DFT results

[DFT (PBEsol)] Fe4CoSb4 (I4/m): calculated E_g = 0.00 eV